compound	system	functional	remark	activation energy [eV]	reverse barrier from the adsorbed products [eV]	maximum energy climb along the path through desorption, from any state to a later one [eV]
Si(100)-(2×1) slab fully F-capped at the dimers, one F per dimer atom	etch step (*Si)GeF3 + *Si-F → *Si + *Si + GeF4(g) (GeF4 leaving, with a neighbour's F; once the site has reacted with 2 F2; Ge in place of the reacting Si atom), 1.18 nm² surface cell	RPBE//r2SCAN+rVV10	r2SCAN+rVV10 missed its lab check on barriers	1.94	0.68	1.94